Nb2Ge (I4/mcm, No. 140) by r2SCAN → net magnetic moment μ 0.00 μB per atom